DFT results

According to hybrid DFT (HSE06), N on O's site next to S on O's site in monoclinic HfO2 (P21/c) (remark: a level of N_O–S_O may be missing) has a metastable transition level above valence band (+2/+1) of 1.68 eV, a metastable transition level below conduction band (+2/+1) of 4.01 eV, a metastable transition level above valence band (+1/0) of 3.74 eV, a metastable transition level below conduction band (+1/0) of 1.95 eV, a metastable transition level above valence band (0/-1) of 2.09 eV and a metastable transition level below conduction band (0/-1) of 3.60 eV.